{"formula": "α-quartz GeO2", "sg": "P3121", "case": "vacancy of O next to a vacancy of O, charge +2, atom: Ge with 4 O at 1.72 to 1.92 Å, part of the defect", "xc": "r2SCAN ΔSCF", "remark": "such values missed their lab check; an unsure alignment", "Ge 2p core-electron binding energy shift (ΔCEBE) relative to the pristine lattice [eV]": 1.50, "initial-state contribution to the Ge 2p core-level shift relative to the perfect crystal [eV]": 1.56}